Crystal & Symmetry & Case & Functional & Remark & Result \\
\hline
Cu$_{2}$Ga$_{2}$Se$_{3}$Te & C2, #5 & +3.6% shear strain between [100] and [010] & LDA & - & energy difference ΔE with respect to the unstrained lattice 3.890 meV per atom; shearing stress 1.544 GPa \\
Ca$_{2}$AuAs & Fm-3m, #225 & - & HSE06 & - & theoretical smallest valence-to-conduction band gap at the same k-point 0.403 eV \\
KLiZnTe2 & I-4m2 & - & LDA & doubtful & directionally averaged hole effective mass (harmonic mean) 0.644 m_0 \\
AlB4N5 & I-4m2 & - & LAK & doubtful: it includes the strain energy of another functional's geometry & formation enthalpy -1.14 eV per atom \\
AgCuTlInSe4 & I-4 & - & PBEsol & - & bulk modulus 56 GPa \\
Zr$_{3}$W & Immm, #71 & on the lattice of Ta3W & HSEsol+SOC & - & theoretical VBM–CBM gap 0.00 eV \\
Sc$_{2}$NbZn & P4/mmm, #123 & - & RPA@r2SCAN & - & formation enthalpy -0.10 eV per atom \\
PbAs2O6 & P-31m & - & LDA & - & atomic volume 12.7 Å^3/atom \\
Ca$_{2}$BiSbO$_{6}$ & R-3, #148 & - & PBEsol+D3(BJ) & - & electron effective mass 0.62 m_0 \\
La$_{3}$P$_{2}$Te & Immm, #71 & - & r2SCAN & - & DOS within ~0.4 eV of E$_{F}$ 0.346 states/eV per atom \\
Hf3SiC & Cmcm & - & r2SCAN+rVV10 & - & formation enthalpy -0.91 eV per atom \\
MgAg$_{2}$SnSe$_{4}$ & I-42m, #121 & +1% biaxial strain in the (100) plane, other dimensions held & r2SCAN & - & theoretical smallest valence-to-conduction band gap at the same k-point 0.434 eV \\
RuPt$_{2}$AgAl$_{2}$ & P-4m2, #115 & - & PET-MAD-S 1.6 (machine-learned potential) & - & c$_{44}$ 34.22 GPa; VRH Poisson's ratio 0.421; polycrystalline longitudinal sound velocity 4.161 km s⁻¹; S-wave velocity of the polycrystalline material 1.533 km s⁻¹; Debye temperature derived from elastic moduli 198.7 K \\
Ca$_{2}$Ag$_{2}$Al & Immm, #71 & - & PET-OMAD-S (machine-learned potential) & - & frequency of the lowest Γ-point optical mode (negative values denote imaginary frequencies) 81.63 cm⁻¹ \\
MgCdGe2As4 & I-4 & - & AM05 & doubtful: it includes the strain energy of another functional's geometry & formation enthalpy -0.14 eV per atom \\
MgYAlGe$_{2}$ & P3m1, #156 & - & r2SCAN & - & atomic volume 21.8 Å^3/atom \\
Lu$_{3}$GaN & Pm-3m, #221 & - & HSE06 & - & theoretical VBM–CBM gap 0.00 eV \\
Ni2In & Fd-3m & - & PBEsol & - & bulk modulus 158 GPa \\
TaWTi$_{2}$C$_{4}$ & Pmm2, #25 & - & PBEsol & - & atomic volume 10.7 Å^3/atom \\
MnAg2AuS4 & I-42m & +1% biaxial strain in the (001) plane & r2SCAN & - & lattice constant a 5.715 angstrom; lattice parameter c 10.58 angstrom; ρ 5.728 g/cm³; avg. NN distance r$_{NN}$ 2.311 angstrom; d$_{min}$(Mn–first shell) 2.201 angstrom; largest Mn–ligand distance in the first coordination shell 2.201 angstrom \\
SrMg2As2 & P-3m1 & +4.5% uniaxial strain along [0001] & PBEsol & without LO-TO splitting & top zone-centre optical mode 268 cm⁻¹ \\
HfFe$_{2}$Pd$_{9}$ & P-3m1, #164 & - & PBEsol+SOC & not the ground state & DOS within ~0.4 eV of E$_{F}$ 0.896 states/eV per atom; largest on-site spin moment 3.340 μ_B; maximum absolute local orbital moment 0.078 μ_B \\
P$_{2}$Se$_{3}$ & P2$_{1}$/m, #11 & - & r2SCAN+rVV10 & - & formation enthalpy 0.02 eV per atom \\
HfTi2Pt4P4 & I-42m & - & PBEsol+DMFT & - & theoretical VBM–CBM gap 0.78 eV \\